We ran PET-OMat-S (machine-learned potential) on ZrBi [P63/mmc] and found that its minimum optical phonon frequency ω_min at the Γ point (imaginary modes negative) is 62.57 cm-1.

We ran DFT (PBEsol) on Ca2ZrTiO6 [P4/mmm] and found that its calculated band gap is 1.66 eV.